Calculated properties

| crystal | symmetry | system | functional | N(E) within ~0.4 eV of E_F [states/eV per atom] |
|---|---|---|---|---|
| TiAg3Zn12 | P4/mmm | Au substituting for Ag (site 1 of 2), 1 in 6 | GGA-PBEsol | 0.300 |
| tetragonal Rb2WClBr5 | I4mm | - | mBEEF | 0.858 |
| monoclinic LaPt4CuGa2 intermetallic | C2/m | - | OFR2 | 0.421 |
| orthorhombic Ti2Ru3RhAl2 intermetallic | Pmm2 | - | r2SCAN+rVV10 | 0.333 |
| L12 NbIr3 | - | Ag dopant on a Nb site, 12.5% Ag-doped | GGA-PBEsol | 0.595 |
| tetragonal TiCuAl intermetallic | I4mm | Zn dopant on a Cu site, substituted fraction x = 1/9 | MS-PBEl | 0.637 |
| WRu3CoSi5 | P4mm | Mn substituting for Ru (next to 1 Co, 4 Ru, 8 Si and 1 W), 1 in 12 | r²SCAN | 0.445 |
| tetragonal strontium scandium antimonide (SrScSb) | P4/nmm | - | GGA-PBEsol | 1.192 |